compound; system; functional; remark; result
gas-phase dissociation FeCpEt(CO)2⁻ → FeEt(CO)2 + Cp⁻; -; ωB97M-V//ωB97X-D3(BJ); "not checked against measurements; the double hybrid and the other functionals disagree"; 0 K dissociation energy 1.72 eV
elementary step O2* → 2O* on Ir(111) with a Cl precoverage of 7.8 × 10¹⁴ atoms/cm²; 1.03 nm² cell; r2SCAN+rVV10//rev-vdW-DF2; "the same calculation in rev-vdW-DF2 missed its lab check on clean surfaces' barriers; the layer rearranges into a higher form than its reference, and a lower one may exist; the search may have missed a lower arrangement of the layer; any barrier to entering the layer is left out"; transition-state energy referenced to the vapor-phase reactant -0.51 eV
Co_4 cluster on the clean RuAl(110) surface; lowest flat-lying form; PBEsol; -; "minimum Co–Co distance within the cluster 2.32 Å; nearest-neighbour distance to surface Al 2.32 Å; qB(cluster) -0.66 e; net spin magnetisation of the cluster by Hirshfeld partitioning 7.6 μ_B; cluster/support interaction energy with the isolated cluster kept at its adsorbed geometry (positive for attraction) 10.65 eV"
interstitial N beneath the mixed Si/Ti-terminated (131) surface of C54 TiSi2; axes a < b < c, the most weakly bound atom of an adsorbed layer of 5.4 N atoms/nm² (4 per cell), with the others left on the surface, most stable site up to 2.15 Å deep; rev-vdW-DF2; metastable, as a structure with a displaced host atom lies lower; "greatest distance moved by a host atom under the combined influence of the cell's N atoms 0.73 Å; substrate deformation energy per supercell caused by all its N atoms 1.77 eV"